r2SCAN meta-GGA run on GeSi2O6 (space group C2) finished: lattice parameter a = 8.649 Å, lattice parameter b = 4.903 Å, lattice parameter c = 5.496 Å, calculated density = 3.203 g/cm^3, ⟨dNN⟩ = 1.631 Å, average bond length from Ge to its 4 closest atoms = 1.737 Å
SevenNet-l3i5 (machine-learned potential) run on Ni4P2SbAsS4 (space group P1, triclinic) finished: Hill shear modulus = 37.18 GPa, Young's modulus E in the Hill approximation = 100.0 GPa, frequency of the highest optical mode at Γ in the computed cell = 409.1 cm⁻¹, Ni2PAsS2–Ni2PSbS2 mixing energy (P21 endmembers as reference) = 3.955 meV per atom
DFT (PBEsol) run on Mg5ZnO6 (space group C2/m), (100) surface, 12.7 Å film finished: ionization potential (IP) = 5.06 eV
DFT-LDA run on SiGe (space group P-3m1, trigonal), (11-20) surface, hydrogen-terminated film, 11.9 Å thick finished: ionization potential (IP) = 4.59 eV